Calculations on TaMo5 in Cmmm (-1% biaxial strain in the (001) plane) with PET-OMAD-S (machine-learned potential) (remark: without LO-TO splitting) yield a maximum zone-center phonon frequency (no LO-TO splitting) of 262 cm⁻¹. Calculations on MgP3 in R-3m with PET-MAD-S 1.6 (machine-learned potential) yield a formation energy per atom of -0.2 eV/atom. With DFT (PBEsol), we obtain for ZnPb2S3 in Immm a lowest optical-branch frequency at the BZ center (negative for an imaginary mode) of -126.8 cm⁻¹. Calculations on Ga5P3As2 in C2 with AM05 yield a volume of 21 Å³ per atom. Calculations on Sn5S3Te2 in C2/m with optB88-vdW (remark: doubtful: so small a gap may close between the k-points) yield a computed band gap Eg of 0.0 eV. With DFT-LDA, we obtain for La2YScO6 in P-6m2 an electron effective mass m* of 0.53 m_e. Calculations on YNbAl4 in F-43m with MACE-MPA-0 (machine-learned potential) yield a lowest optical-branch frequency at the BZ center (negative for an imaginary mode) of 114.6 cm⁻¹. Calculations on Ga5P2As2Sb in Imm2 with DFT (r2SCAN) yield a crystal density of 4.964 g/cm^3, a ⟨dNN⟩ of 2.439 Å, a lattice parameter a of 4.014 Å, a b lattice parameter of 4.014 Å and a Ga-site bond length averaged over the 4 nearest neighbours of 2.458 Å. Calculations on mercury indium selenide (HgIn2Se4) in P-42m with hybrid DFT (HSE06) yield a lowest optical-branch frequency at the BZ center (negative for an imaginary mode) of 40.49 cm⁻¹. Calculations on Ag2CdTiS2Te2 in Fmm2 with HISS yield a computed band gap Eg of 1.1 eV. Calculations on Zn2Cd3In2S8 in F222 with hybrid DFT (HSE06) (remark: doubtful: it includes the strain energy of another functional's geometry) yield a mixing energy relative to Zn5In2S8 and Cd5In2S8 in the I-4m2 structure of 6.391 meV per atom. Calculations on AlBiO3 in C2/m ((001) biaxial strain, ε = +2%) with hybrid DFT (HSE06) yield a lowest optical-branch frequency at the BZ center (negative for an imaginary mode) of 66.51 cm⁻¹.